First-principles data

Calculations on Bi substituting for Ge at the Lomer dislocation in Ge (space group Fd-3m) (Burgers vector 1/2⟨110⟩, line along ⟨110⟩, glide plane (001), core structure: 5/7 ring, one defect per 16.1 Å of line) with DFT-r2SCAN (remark: the crystal between the cell's cores is strongly sheared) yield a nearest-neighbour distance of Bi in the bulk, charge state +1 of 2.70 angstrom and a Löwdin atomic charge on Bi in the bulk (q = +1) of 0.35 e.